[HSE06] Li2PbGeS4 in I-42m: lattice constant a = 6.507 Å, lattice constant c = 7.867 Å, density = 4.207 g/cm³, mean distance to the nearest neighbour = 2.378 Å; vs expt.: a = 6.522, c = 7.76 Å (tetragonal, 173 K), density = 4.244 g/cm³ (tetragonal, 173 K, calculated from X-ray cell)
[r²SCAN] wurtzite MgSe in P63mc, No. 186: lattice constant a = 4.222 Å, lattice constant c = 6.813 Å, density = 3.260 g/cm³, mean distance to the nearest neighbour = 2.574 Å, shortest distance from Mg to another atom = 2.574 Å; vs expt.: a = 4.145, c = 6.723 Å (hexagonal); MgSe (rock salt, Fm-3m): density = 4.21 g/cm³
[HSE06] Ra2SeF2 in I4/mmm: lattice constant a = 4.317 Å, lattice constant c = 14.30 Å, density = 7.093 g/cm³, mean distance to the nearest neighbour = 2.892 Å, mean distance from Se to its 20 nearest neighbours = 3.978 Å
[HSE06] BSi2As in I-42d, No. 122, +0.75% biaxial strain in the (001) plane: lattice constant a = 5.109 Å, lattice constant c = 9.973 Å, density = 3.620 g/cm³, mean distance to the nearest neighbour = 2.119 Å, shortest distance from As to its first shell of neighbours = 2.392 Å, longest distance from As to its first shell of neighbours = 2.392 Å